According to MS-PBEl, a neutral platinum vacancy in NiPtCoSi6 [P3m1, no. 156] (36-atom cell, from the pure elements) has a defect formation energy of 3.17 eV. According to DFT (r2SCAN), a slab cut parallel to the (001) plane of Ni3GeSi2 (about 8 Å thick ({101} on the underlying tetragonal axes), with Co for the outermost Ni) has a net spin moment of 0.18 μB per atom. According to DFT (r2SCAN), a neutral oxygen vacancy in Sr2CuO2Cl2 (strontium copper oxychloride) [I4/mmm, no. 139] (35-atom cell) has a DOS within ~0.4 eV of EF of 0.098 states/eV per atom. According to SevenNet-l3i5 (machine-learned potential), Tl3SbAs2Te6 [C2/m, no. 12] has a formation energy per atom of -0.17 eV/atom.